DFT results

Crystal	System	Functional	Remark	Result
α-cristobalite SiO₂(101) with 4.9 Q³ silanols/nm²	C atom (in C8H23N4Ta; bonded to 3 H and N; one of 7 alike) of the adsorbed product of the step O-Ta(NMe2)4* + H → O-Ta(NMe2)3(NMeCH2)* + H2 (earlier: Ta(NMe2)5 binds at O-H and loses NMe2 as HNMe2), 0.61 nm⁻² coverage	r2SCAN ΔSCF on r2SCAN+rVV10 geometries	not checked against measurements; the product may have lower forms	carbon 1s core-level binding-energy shift relative to C bonded to 3 H and N in gaseous Ta[N(CH3)2]5 0.30 eV; initial-state part of the C 1s shift (relative to C bonded to 3 H and N in gaseous Ta(NMe2)5) 0.83 eV; final-state (screening) part of the C 1s shift (relative to C bonded to 3 H and N in gaseous Ta(NMe2)5) -0.53 eV
free-standing (112̄0) film of 7 cation layers cut from hexagonal (P-3m1) La₂O₃	indices in the a, b, c = 3.9, 3.9, 6.1 Å setting, adsorbate-free	r2SCAN+rVV10	not checked against measurements	mean cation–anion bond length in cation layer 1 (numbered from the surface, average of the two faces) 2.330 Å; mean cation–anion bond length in cation layer 2 (numbered from the surface, average of the two faces) 2.467 Å; mean cation–anion bond length in cation layer 3 (numbered from the surface, average of the two faces) 2.454 Å; mean cation–anion bond length in cation layer 4 (numbered from the surface, average of the two faces) 2.437 Å
out-diffusion of H at the C54-TiSi₂(131) surface terminated by both Si and Ti	axes a < b < c, the most weakly bound atom of an adsorbed layer of 9.5 H atoms/nm² (7 per cell), with the others left on the surface, from its most stable site up to 2.15 Å deep to that on the surface	rev-vdW-DF2	not checked against measurements	overall ΔE‡ (no ZPE correction) 0.23 eV; ZPE(TS) − ZPE(IS) -0.03 eV; frequency factor at 300 °C 7.8e+12 s⁻¹
surface reaction SiCl₃F(a) → SiCl₂F(a) + Cl(a) on the Si termination of HfSi(210) (unit cell axes b < c < a)	-	harmonic transition-state theory on r2SCAN+rVV10//rev-vdW-DF2	the same calculation in rev-vdW-DF2 missed its lab check on barriers; the saddle is mainly another motion than the bond's breaking	log10(k1/s⁻¹), forward step, T = 200 °C 9.8; log10(k1/s⁻¹), forward step, T = 300 °C 10.3; log10(k1/s⁻¹), forward step, T = 400 °C 10.6; log10 of the site-normalized backward rate constant in s⁻¹ at unit coverages, 300 °C -7.7; base-10 logarithm of the reactive sticking coefficient at 300 °C -0.8